| Compound | Space group | System | Method | Remark | Result |
|---|---|---|---|---|---|
| gaseous Si(CF3)4⁻ | - | doublet, anion of: tetrakis(trifluoromethyl)silane | ωB97X-D3(BJ) | - | zero-point vibrational energy (ZPVE) 1.531 eV |
| monolayer of HfS2 stacked on an identically oriented ZrS2 monolayer in the AbC AbC arrangement | - | stacking sequence read from the bottom up, capital letters denote anions, lattice-matched by strain | rev-vdW-DF2 | not checked against measurements | potential step ΔV (upper minus lower vacuum) 35.8 mV; interlayer shear mode of rigid layers 19.3 cm⁻¹; interlayer breathing mode frequency in the rigid-layer approximation 37.5 cm⁻¹ |
| a-HfO2 on a-In2O3 | - | O atom (bonded to 3 In at 2.03 to 2.10 Å; 1.6 Å into the amorphous In2O3 from the interface) in a stack | HSE | one small model of the interface | q_O (IAO, ground state) -0.84 e |
| electron-attachment-induced fragmentation of vapor-phase ZrFCl3 into ZrCl3⁻ and neutral F | - | - | r²SCAN-D4//ωB97X-D3(BJ) | not checked against measurements; a ground state's spin is unsure | 0 K thermochemical limit for the reaction 5.25 eV |
| antipolar o-HfO2 (001) film (Pbca, freestanding, 4 cation layers thick) | - | hkl relative to a 10.0 Å × 5.2 Å × 5.0 Å cell, unpassivated | r²SCAN+rVV10 | not checked against measurements | surface energy σ (mean of both faces) 2.19 J m⁻²; E − E(bulk monoclinic P21/c) 914.1 meV per cation; parent-crystal ΔE vs. bulk monoclinic (P21/c) 24.0 meV per cation; magnitude of the vacuum-level offset between the two faces 0.00 eV |
| CH3 adlayer on the Ru(10-11) surface | - | slab area 0.93 × 10⁻¹⁴ cm² per cell | rev-vdW-DF2 | - | work function at a coverage of 1.1 per nm² 4.80 eV; mean Bader charge per adsorbate at 1.1 per nm² -0.29 e; work function at a coverage of 3.2 per nm² 4.12 eV; mean Bader charge per adsorbate at 3.2 per nm² -0.32 e; work function at a coverage of 5.4 per nm² 3.82 eV; mean Bader charge per adsorbate at 5.4 per nm² -0.33 e |
| clean Si0.75Ge0.25(001)-2×1 | - | band of the antisymmetric deformation of SiH3 bonded to Si (2 modes per cell) at the reacting site after the step SiH4(g) → SiH3* + H* (at the two atoms of one dimer (bare Si and bare Si)), 2.4 nm² cell | GGA-PBEsol | not checked against measurements; the product may have lower forms | infrared intensity I_⊥ (per cell, field perpendicular to the surface plane) 2.4 km/mol |
| amorphous phase of In-Ga-Zn-O with 2:1:2 cation stoichiometry | - | In atom (bonded to 5 O at 2.05 to 2.29 Å), melt-quench model no. 1, without defects | r²SCAN with semicore states | such values missed their lab check, which had only other elements; a learned potential made the glass | C_Q (e²qQ/h) of ¹¹⁵In -176 MHz |
| aqueous cleavage of the B-N bond of B(OH)2-NHBH2 (a cluster model of boron nitride) by OH⁻ | - | with 3 extra explicit water molecules and 1 M etchant, via an associative route | ωB97M-V/SMD//B3LYP-D4 | this method missed its lab check | gas-phase electronic energy component of the Gibbs free energy of activation at 25 °C 130.8 kJ/mol; continuum solvation contribution to the Gibbs energy of activation at 25 °C -36.6 kJ/mol; zero-point energy contribution to the Gibbs free energy of activation at 25 °C -14.6 kJ/mol; thermal enthalpy contribution to ΔG‡ at 25 °C -1.7 kJ/mol; entropic barrier −TΔS‡ at 25 °C 4.2 kJ/mol |
| C2H4 adsorbed on bare TiN(100) | - | coverage 0.86 per nm², intact | rev-vdW-DF2 | - | shortest C_ads–Ti_surf bond distance 2.74 angstrom |
| perovskite-type SrTiO3 in which hafnium replaces 1 of the titanium atoms in 4 formula units | - | (001) epi film, biaxial strain 0%, SG P1, pc axes a ≤ b, single domain, 0 K, const. strain | r²SCAN+rVV10 with PBEsol's Born charges and ε∞ | this method missed its lab check; for one orientation of the dopants; the cell is polar, so this may be a frozen ferroelectric's response; omits the quantum motion that keeps real SrTiO3 non-polar | average static dielectric constant 85.0; static dielectric constant perpendicular to the film 51.6; static dielectric constant along a 97.1; total (electronic + ionic) dielectric constant along b 106; static permittivity parallel to the c axis 51.6 |
| the gas-phase dissociation IrF2(OH) → IrF2 + OH | - | - | ωB97M-V//ωB97X-D3(BJ) | not checked against measurements | bond dissociation energy (BDE) at 0 K 2.44 eV |
| second transition state of the Si-N bond-breaking wet-etch reaction between aqueous HF and Si(NHSiH3)3-NH2 (SiN_x cluster model) | - | 3 further explicit waters, etchant at 1 mol/L, associative path; at this point: Si-N breaks | B3LYP-D4/C-PCM | - | length of the Si–N bond to the leaving group 2.736 angstrom; imaginary frequency (absolute value) 84 cm⁻¹ |
| gaseous Mo(CO)(CNMe) | - | name: carbonyl(methyl isocyanide)molybdenum | ωB97M-V//ωB97X-D3(BJ) | not checked against measurements | VDE of the anion 1.31 eV |
| SiMe3Cl adsorbed on Si(100)-(2×1), with one Cl on each dimer atom | - | undissociated, 0.85 molecules/nm² | rev-vdW-DF2//r²SCAN+rVV10 | not checked against measurements | adsorption energy (negative if bound) -0.28 eV |
| clean Si(001)-2×1, strained by −1.5% in its plane | - | reaction P (second layer) + Si (top layer) → P (top layer) + Si (second layer) (direct exchange between the top two layers; the two bonded atoms swap places directly, with no adatom or vacancy to help), 2.29 nm² cell | HSE06-D3(BJ)//r²SCAN+rVV10 | not checked against measurements; its electronic state is in doubt | ΔE_rxn -0.72 eV; reaction energy to the product, at the best site found -0.77 eV |
| monoclinic InGaZnO4 | P2/m, monoclinic | substitutional Mn on the Ga site (Mn_Ga), cation-ordered cell, M = 4 μB at charge 0, M = 5 μB at charge -1 | DD-r²SCAN | - | acceptor ionization energy (0/-1) 3.24 eV; (0/-1) defect level below the bottom of the conduction band 0.84 eV |
| CuAu-ordered Ga0.5Al0.5As | P-4m2, tetragonal | substitutional W on the Ga site (W_Ga), atomically ordered alloy | DD-RSH-CAM | spin-orbit coupling matters here, and is left out; less sure for a partly filled d or f shell | (+1/0) defect level above the top of the valence band 1.21 eV; donor ionization energy (+1/0) 0.82 eV; acceptor ionization energy (0/-1) 1.78 eV; (0/-1) defect level below the bottom of the conduction band 0.25 eV |
| orthorhombic YSi | Cmcm, orthorhombic | Y monovacancy (V_Y) | GGA-PBEsol | the same calculation in r2SCAN missed its lab check on diffusion in compounds; a lower path may exist | activation energy for migration along [010] 2.67 eV; E_f + E_m for diffusion along [010], stoichiometric crystal at 300 °C 4.93 eV |
| TaCp(CO)3 adsorbed on Al-terminated Al3Ta(110) | - | - | rev-vdW-DF2 | this method missed its lab check | ΔE_f [Ta(s), CH4(g), H2O(g), H2(g) reference] 9.23 eV |
| amorphous phase of In-Ga-Zn-O with 3:2:1 cation stoichiometry | - | Zn atom (bonded to 4 O; 3.76 Å from the defect) at an O vacancy (charge 0; the missing O was bonded to 2 In and 1 Ga; nearest metals In at 1.7 Å, In at 1.8 Å, Ga at 2.4 Å, In at 3.0 Å and Ga at 3.4 Å) | r²SCAN | not checked against measurements; a learned potential made the glass; with the core hole its sign may differ | ΔE_B(Zn 1s, initial state) with respect to the pristine-film Zn average 0.14 eV; initial-state zinc 1s core-electron binding energy minus that of the same atom without the defect 0.09 eV |
| N on O's site in amorphous In-Ga-Zn oxide (In:Ga:Zn = 3:1:1) | - | - | HSE | a learned potential made the glass; not checked against measurements, and a related check on crystals missed; a single hole may be bound too weakly | σ[ε(+1/0)], site-to-site 0.31 eV; σ[ε(0/-1)], site-to-site 0.40 eV; standard deviation of ε(+1/0) − E_VBM across sites 0.28 eV; standard deviation of ε(0/-1) − E_VBM across sites 0.38 eV |
| amorphous phase of In-Ga-Zn-O with 10:1:1 cation stoichiometry | - | In atom (neighbours O at 2.10, 2.12, 2.18, 2.22, 2.28 and 2.43 Å; nearest metal Zn at 3.14 Å), melt-quench model no. 3, without defects | HSE06 ΔSCF on r²SCAN geometries | not checked against measurements; a learned potential made the glass | In 3d XPS binding energy shift vs. the mean over In atoms in the defect-free film 0.03 eV |
| hydrolysis of Al(OH)2(H2O)–NHAl(OH)2(H2O) (a cluster mimicking AlN) at the Al–N bond promoted by NH3(aq) | - | hydrolytic pathway, 1 M etchant, 3 added explicit waters | ωB97M-V/C-PCM//B3LYP-D4 | this method missed its lab check; includes the metal's uptake of water; the metal may hold too few waters; forms with a further bridge, which can be much lower, were left out | ΔG_RC relative to isolated reactants (T = 25 °C) -27.4 kJ/mol; Gibbs energy of the transition state relative to the separated reactants (Al-N breaks and H transfer, 25 °C) 16.4 kJ/mol; G(product complex) − G(separated reactants) at 25 °C -69.3 kJ/mol |
| gas-phase dissociative electron attachment e⁻ + Zr(OMe) → Zr⁻ + OCH3 | - | - | PBE0-D3(BJ)//ωB97X-D3(BJ) | not checked against measurements; an atom's spin-orbit lowering may be too small | 0 K thermochemical limit for the reaction 4.10 eV |
| Mo | Im-3m | in tension along [110], other stresses relaxed | r²SCAN | - | tensile modulus at low strain 295 GPa |
| reaction RuF(OH)(g) → Ru(OH)(g) + F(g) | - | - | ωB97M-V//ωB97X-D3(BJ) | not checked against measurements | bond dissociation energy (BDE) at 0 K 5.03 eV |
| carbon–silver neutral-atom pair in isolation | - | for the lowest state found, signed by the polarity of the silver end | scalar-relativistic r²SCAN | - | dipole moment function μ(R) at R = 0.15 Å -0.35 D; dipole moment function μ(R) at R = 0.2 Å 0.13 D; dipole moment function μ(R) at R = 0.25 Å 0.29 D; dipole moment function μ(R) at R = 0.3 Å 0.22 D; dipole moment function μ(R) at R = 0.35 Å -0.09 D; dipole moment function μ(R) at R = 0.4 Å -0.60 D |
| SiH3* on Si-terminated C54-TiSi2(111) precovered by Br* at 8.8 nm⁻² | - | slab area 1.36 × 10⁻¹⁴ cm² per cell | rev-vdW-DF2 | the surface itself rearranges; an adsorbed state may be short-lived; the layer has a lower arrangement that the search missed; the search may have missed a lower arrangement of the layer; may include a further rebuilding of the surface; the layer is metastable | shortest Si-Si bond length at the adsorbate/surface interface 2.42 angstrom; internal Si-H bond length of the adsorbate 1.49 angstrom |
| the gas-phase addition MoOF4 + NH3 → Mo(NH2)(OH)F4 | - | - | transition-state theory with Eckart tunneling on PBE0-D3(BJ)//ωB97X-D3(BJ) (ωB97X-V for some structures) | not checked against measurements; may be far slower at low pressure | log10 of the high-pressure-limit rate constant (cm³ molecule⁻¹ s⁻¹) at 100 °C -32.3; log10 of the high-pressure-limit rate constant (cm³ molecule⁻¹ s⁻¹) at 200 °C -28.3; log10 of the high-pressure-limit rate constant (cm³ molecule⁻¹ s⁻¹) at 300 °C -25.6; log10 of the high-pressure-limit rate constant (cm³ molecule⁻¹ s⁻¹) at 400 °C -23.7 |
| α-Al2O3 | R-3c | Ru on Al's site, net spin 1 μB at charge -4 and 0 μB at charge -5 | HISS + one-dimensional multiphonon theory with HSE06 coupling | one charge is never the lowest (negative U); an unsure charge correction; the repulsion is overstated; such values missed their lab check badly, and real capture can be far faster | direct multiphonon-emission cross section for conduction-band electron capture at room temperature, q = -4 2.3e-21 cm² |
| the gas-phase dissociative ionization e⁻ + PH2Me → PH2 + CH3⁺ + 2 e⁻ | - | - | B2GP-PLYP-D3(BJ)//ωB97X-D3(BJ) | not checked against measurements | 0 K thermochemical limit for the reaction 12.69 eV |